Computed values

Q: What does r²SCAN on HSE06 geometries give for interstitial Fe in diamond cubic Si (Fd-3m) (charge +1, spin 3/2, about C3v symmetry, nucleus: Si with 4 Si at 2.35 to 2.36 Å, 4.56 Å from the atom with the most spin, mean of 3 alike)?
A: The local spin population from Voronoi analysis is 0.007 electrons.

Q: What does ωB97M-V/SMD//B3LYP-D4 give for the third transition state in the aqueous cleavage of the Si-O bond of Si(NHSiH3)(OSiH3)(OH)-OSiH3 (a cluster model of silicon oxynitride) by water (helped by H3PO4) (3 further explicit waters, etchant at 1 mol/L, associative path; at this point: 2 H transfers)?
A: The bond order (Wiberg) of the Si–O linkage to the departing fragment is 0.43, the IAO net charge q(Si) of the central atom is 1.84 e and the IAO charge on the leaving O is -0.91 e.

Task: estimate the harmonic transition-state theory on optB88-vdW//rev-vdW-DF2 result for the reaction Rh(acac)(CO)2* + O* → Rh(acac)(CO)* + CO2* on Rh(211) (acac: acetylacetonate) (remark: the same calculation in rev-vdW-DF2 missed its lab check on barriers; the path may rise further; only an estimate, as no saddle converged).
Answer: common logarithm of the rate constant of the forward reaction in s⁻¹ per site, at 200 °C and unit coverages -8.9, common logarithm of the rate constant of the forward reaction in s⁻¹ per site, at 300 °C and unit coverages -5.2, common logarithm of the rate constant of the forward reaction in s⁻¹ per site, at 400 °C and unit coverages -2.6 and log10 of the reverse reaction rate per site in s⁻¹ at unit coverages and 300 °C -0.5

Q: What does DFT-r2SCAN give for the Σ97 (5 5 12)[1-10] symmetric tilt grain boundary in bcc Ta (remark: may depend on the cell's size)?
A: The smallest Ta-Ta interatomic spacing is 2.52 Å.

Q: What does transition-state theory on HSE06-D3(BJ)//r²SCAN+rVV10 give for the reaction N-H* + MoOF4 → N-MoOF3* + HF at a full inhibitor layer of acetylacetone (enol) (bound by Hacac + NH2* → C5H7O2* + NH3; 3.4 per nm²) on amorphous Si3N4 with 4.3 NH2 and 4.3 NH per nm² (1.16 nm² cell, gas at 10 Pa) (remark: not checked against measurements; its edge-sharing tetrahedra may be unusually reactive; one patch of a glass that a learned potential made; the slab has a lower form; with estimated vibrations)?
A: The Ea,des of the gaseous product at 400 °C (Arrhenius) is 0.19 eV and the log10 of the desorption rate constant of the gaseous product in s⁻¹ at 400 °C is 12.8.

Task: estimate the DFT-PBEsol result for a Mo-on-Al substitution in ruthenium aluminide (Pm-3m) (remark: not checked against measurements).
Answer: defect formation energy relative to the lowest-energy Mo site at the Ru-rich limit where a native defect becomes spontaneous 0.00 eV, defect formation energy relative to the lowest-energy Mo site at the Al-rich limit where a native defect becomes spontaneous 0.00 eV and formation energy above that of the most favorable Mo site, for chemical potentials at the middle of their allowed range 0.00 eV

Task: estimate the DFT-r2SCAN result for a self-supporting film (orientation (11-20), thickness 1.78 nm) of molybdenum phosphide (P-6m2) (11 monolayers) (remark: magnetic here, unlike the bulk, perhaps spuriously; functionals differ widely on its moments).
Answer: largest atomic moment, m_max 1.38 Bohr magnetons, minimum local magnetic moment (negative if antiparallel to the largest) -0.03 Bohr magnetons and summed site magnetic moments Σm_i per 22-atom cell 3.12 Bohr magnetons

Task: estimate the r²SCAN-D4//ωB97X-D3(BJ) result for gaseous SiBr(NMe2) (name: bromo(dimethylamido)silicon) (remark: not checked against measurements).
Answer: vertical ionization energy 8.66 eV, IP_ad 8.20 eV, adiabatic EA 0.56 eV and vertical detachment energy of the anion 1.45 eV

Task: estimate the PBEsol (partly with r²SCAN force constants) + T-matrix and Boltzmann transport result for a Ta-on-Si substitution in 4H-silicon carbide (P6_3mc) (4H polytype, quasicubic silicon site, +1 charge state, defect density 1 × 10²⁰ cm⁻³, without phonon-electron scattering, orientational average) (remark: the same calculation in r2SCAN missed its lab check on dopants that give free carriers; the defect's scattering is probably a little low; from a small supercell, whose images affect the defect strongly).
Answer: lattice thermal conductivity κL at 300 K including only the force-constant perturbation of the defect 260 W m-1 K-1

Task: estimate the r²SCAN+rVV10 result for the reaction Hf(NEtMe)4 → Hf(NEtMe)3* + NEtMe* (Hf(NEtMe)4 = tetrakis(ethylmethylamido)hafnium) at a full inhibitor layer of acetylacetone (enol) (bound by Hacac → C5H7O2* + ½ H2; 2.7 per nm²), less one molecule per cell, on bare Cu(111) (1.48 nm² cell) (remark: an unconfirmed saddle; the inhibitors move aside, over an unknown barrier).
Answer: Bader charge of the reacting Cu atom at the transition state 0.18 e, Bader charge of the reacting Hf atom at the transition state 2.27 e and Bader charge of the reacting N atom at the transition state -1.14 e

Q: What does HSE06//r²SCAN+rVV10 give for aminated monoclinic HfO2(001), with 3.8 bridging NH2 and 3.8 bridging OH per nm², after replacing 1.9 NH2 per nm² by Br (1.05 nm² slab cell) (remark: a rebuilt layer, which a real surface needn't reach; the starting surface has a lower form)?
A: The valence band maximum of the slab relative to vacuum is -6.93 eV and the vacuum-aligned CBM energy of the slab is -1.76 eV.

Task: estimate the DFT-r2SCAN result for interstitial O2 in a-InGaZnO with In:Ga:Zn = 2:1:2 (at a site beside a void where it rests at charge 0 as a triplet O2 molecule, with O bonded to Zn at 2.35 Å, and O bonded to In at 2.56 Å) (remark: a learned potential made the glass; not checked against measurements, and a related check on crystals missed; one site in one model).
Answer: transition level ε(0/2-) measured down from the CBM 0.32 eV, transition level ε(0/-) measured down from the CBM 0.39 eV and transition level ε(-/2-) measured down from the CBM 0.26 eV

Task: estimate the optB88-vdW//rev-vdW-DF2 result for the reaction ZrI2* + H* → ZrI* + HI* on Si-terminated ZrSi2(021) (axes c < a < b) (remark: this method puts whole depositions too far uphill).
Answer: reaction energy with each species adsorbed separately 1.99 eV

Task: estimate the scalar-relativistic ωB97M-V result for an isolated neutral Br–Tl atom pair (lowest state identified, spin-unrestricted SCF) (remark: unlike r2SCAN's).
Answer: difference between the numbers of majority- and minority-spin electrons at 0.45 Å 2, difference between the numbers of majority- and minority-spin electrons at 0.5 Å 2, difference between the numbers of majority- and minority-spin electrons at 0.6 Å 0.00 and difference between the numbers of majority- and minority-spin electrons at 0.7 Å 0.00

Task: estimate the scalar-relativistic r²SCAN result for an isolated neutral F–Y atom pair (state: lowest found, ratio: interaction energy / unscreened nuclear repulsion energy) (remark: not checked against measurements).
Answer: screening function at r = 0.45 Å 0.0873, screening function at r = 0.5 Å 0.0724, screening function at r = 0.6 Å 0.0501, screening function at r = 0.7 Å 0.0335, screening function at r = 0.8 Å 0.0220 and screening function at r = 0.9 Å 0.0143

Q: What does r²SCAN+rVV10//rev-vdW-DF2 give for the reaction CH3NC(CH3)(O)NCH3* + O* → CH3NC(CH3)(O)NCH2* + OH* on the Co(0001) surface (remark: the same calculation in rev-vdW-DF2 missed its lab check)?
A: The ETS − EIS, with the reactants adsorbed separately as the initial state is 1.13 eV.

Task: estimate the r²SCAN+rVV10 result for the reaction Ru(EtCp)(dmpd) → Ru(dmpd)* + EtCp* (Ru(EtCp)(dmpd) = (2,4-dimethylpentadienyl)(ethylcyclopentadienyl)ruthenium) at a full inhibitor layer of ethanol (bound by EtOH → C2H5O* + ½ H2; 6.7 per nm²) on bare TiN(100) (1.78 nm² cell) (remark: not checked against measurements; a surface atom is drawn up, over an unknown barrier; from a constrained structure, not a true saddle).
Answer: transition-state level, with the zero of energy at the separated reactants 5.80 eV, transition-state energy relative to the adsorbed state 6.34 eV and TS energy on the inhibited surface relative to that on the uninhibited surface, each at its best site 5.53 eV

Q: What does DFT-HSE06 give for C on O's site in beta-Ga2O3 (C2/m) (on the O site with 3 Ga neighbours at a mean 1.91 Å, net spin 1 μB at charge +3 and 0 μB at charge +2, in a metastable form at charge +3) (remark: it has rearranged away from the named sites; one charge is never the lowest (negative U); such energies were too low in their lab check)?
A: The vertical emission energy for radiative electron capture at charge state +3 is 1.10 eV and the vertical photoionization energy for electron emission from charge state +2 is 3.88 eV.

Q: What does DFT-r2SCAN give for an O atom (bonded to 4 Ga; to 3 Ga without the defect; 3.43 Å from the defect) at an O vacancy (charge +2; the missing O was bonded to 2 Ga and 1 Zn; nearest metals Zn at 2.2 Å, Ga at 2.3 Å, Ga at 2.6 Å, Zn at 3.3 Å and Zn at 3.5 Å) in amorphous In-Ga-Zn oxide (In:Ga:Zn = 1:2:1) (remark: not checked against measurements; a learned potential made the glass; without the cell's charged background, about 0.2 eV higher per unit of positive charge; with the core hole its sign may differ)?
A: The initial-state contribution to the O 1s binding energy shift from the average over O atoms in the defect-free film is 0.46 eV and the initial-state ΔBE(O 1s) vs. the same atom without the defect is 0.14 eV.

Q: What does CCSD(T)//ωB97X-D3(BJ) give for the gas-phase dissociative ionization e⁻ + CFBrI → CFBr + I⁺ + 2 e⁻ (remark: not checked against measurements)?
A: The thermochemical threshold Eth(0 K) is 11.47 eV.

Task: estimate the PBEsol ΔSCF on HSE06 geometries result for a Si atom (bonded to 1 O at 1.70 Å and 2 Si at 2.42 to 2.43 Å; 0.0 Å from the defect's centre; 0.1 Å into the Si from the Si/SiO2 interface at the channel's lower face) at a Si dangling bond (backed by two Si and one O) (charge -1; 0.1 Å into the Si from the Si/SiO2 interface at the channel's lower face) in a stack of HfO2/SiO2 gate stack on Si(001) (remark: atoms' shifts narrowly missed their lab check; one small model of the interface; the frozen core made Si's shifts 12% too large in test molecules).
Answer: Si 2p core-level shift relative to the same atom in the defect-free structure -1.37 eV, contribution of initial-state effects to the silicon 2p XPS shift compared with the same atom without the defect -1.04 eV and final-state contribution to the Si 2p core-level shift relative to the same atom without the defect -0.33 eV

Q: What does optB86b-vdW on r²SCAN geometries give for a Ni-on-C substitution in titanium carbide (Fm-3m) (rich conditions defined by equilibrium with the elemental solids or by vacancy formation energies falling to zero, other intermetallic or compound phases disregarded) (remark: not checked against measurements)?
A: The dissolution energy of Ni from bulk Ni (Ti-rich) is 2.56 eV and the dissolution energy of Ni from bulk Ni (C-rich) is 3.42 eV.

Q: What does RPBE//r²SCAN+rVV10 give for the etch step HBr(g) → Br (on 1 Al and 2 Ni) + H (on 1 Al and 1 Ni) (HBr breaking its H-Br bond) on bare NiAl(110) (0.92 nm² cell) (remark: not checked against measurements)?
A: The initial-state adsorption energy E_ads (negative values indicate binding) is 0.01 eV and the energy of reaction, separated reactants to product is -0.75 eV.

Q: What does LAK on r²SCAN geometries give for an O atom (bonded to 1 In and 3 Zn at 1.94 to 2.13 Å) in a-In–Ga–Zn–O with cation ratio In:Ga:Zn = 2:1:3 (quenched structure 2, no defects) (remark: such values missed their lab check; a learned potential made the glass)?
A: The electric quadrupole coupling constant C_Q of the O-17 nucleus is 1.61 MHz.

Task: estimate the B2GP-PLYP-D3(BJ)//ωB97X-D3(BJ) result for the gas-phase dissociation InH2(hmds) → InH2 + hmds (hmds: bis(trimethylsilyl)amido) (remark: not checked against measurements).
Answer: D_0 3.69 eV

Task: estimate the rev-vdW-DF2//r²SCAN+rVV10 result for the reaction Hf(NMe2)4 → C8H23HfN4* + H* (by C-H scission; Hf(NMe2)4 = tetrakis(dimethylamido)hafnium) at a full inhibitor layer of aniline (bound by aniline → C6H6N* + H*; 4.5 per nm²), less one molecule per cell, on bare (001) face of TiSi2 in the C54 structure (Strukturbericht notation) (in-plane cell area 1.57 nm²) (remark: not checked against measurements; other bonds change too; the inhibitors move aside, over an unknown barrier; the slab has a lower form).
Answer: transition-state level, with the zero of energy at the separated reactants 1.24 eV, transition-state energy relative to the adsorbed state 2.03 eV, TS energy on the inhibited surface relative to that on the uninhibited surface, each at its best site 3.49 eV and ΔE_rxn (separated reactants → adsorbed products) 0.66 eV

Q: What does rev-vdW-DF2//r²SCAN+rVV10 give for PH3 on an unpassivated Ge(100) wafer surface, p(2×2) with buckled dimers (molecular adsorbate, areal density 0.78 nm⁻²) (remark: the same calculation in r2SCAN+rVV10 missed its lab check)?
A: The electronic adsorption energy ΔE_ads, exothermic negative is -0.83 eV.

Task: estimate the PBEsol on r²SCAN+rVV10 geometries result for H in place of O at the 180° domain wall on (100) in polar orthorhombic (Pca21) HfO2 (with the tetragonal pattern reversed and the polar layers in register, charge +1, defect at (0.25, 0.75, 0.25) of the non-polar parent's cell, 3-fold O site, one defect per 51 Å² of wall, wall moving with oxygen crossing the cation plane) (remark: not checked against measurements; the wall slides freely from some places; uncorrected for its images' field, which can attract the wall).
Answer: ΔE_barrier for the DW to pass the defect, overall, easier direction 0.508 eV and overall DW propagation barrier across the defect site (harder direction) 0.519 eV

Task: estimate the DFT (LDA) result for Nb/N co-substituted polar orthorhombic ZrO2, Nb at 12.5% of the cation sublattice and N at 6.25% of the anion sublattice (no applied stress, Zr28Nb4O60N4 quasirandom supercell (one configuration), homogeneous reversal via polar-spacer layer interchange) (remark: the same calculation in r2SCAN+rVV10 missed its lab check; real films switch at far lower fields).
Answer: intrinsic coercive field from max. dE/dP along the path, forward switching 11.2 MV/cm and backward-switching intrinsic Ec, from the steepest gradient of the energy–polarization path 8.6 MV/cm

Q: What does LAK on r²SCAN geometries give for an O atom (bonded to 2 Ga and 1 Zn; 2.64 Å from the defect) at interstitial H (charge +1; as a hydroxyl; nearest metals Ga at 2.4 Å, Zn at 2.5 Å, Ga at 2.7 Å, Ga at 2.8 Å and Zn at 2.8 Å) in amorphous Ga-Zn-O with Ga:Zn = 2:1 (remark: such values missed their lab check; a learned potential made the glass)?
A: The electric quadrupole coupling constant C_Q of the O-17 nucleus is 5.18 MHz.

Q: What does scalar-relativistic Hartree-Fock give for an isolated neutral V–Ta atom pair (state: lowest found, energy reference: free atoms) (remark: not checked against measurements; lacks spin-orbit coupling, which matters here)?
A: The interaction energy at a separation of 1 Å is 130.2 eV, the interaction energy at a separation of 1.1 Å is 80.31 eV, the interaction energy at a separation of 1.2 Å is 50.36 eV, the interaction energy at a separation of 1.3 Å is 31.80 eV, the interaction energy at a separation of 1.4 Å is 20.34 eV and the interaction energy at a separation of 1.5 Å is 13.46 eV.

Q: What does DFT-r2SCAN give for Cu_i in amorphous La2Hf2O7 (charge q = +1, average of all cells) (remark: a learned potential made the glass)?
A: The Cu Bader charge, initial configuration of migration is 0.64 e, the N↑ − N↓ in the initial state of migration is 0 Bohr magnetons, the minimum Cu–neighbour separation at the beginning of the migration path is 1.88 Å and the E_strain of the glass (initial state of migration) is 0.86 eV.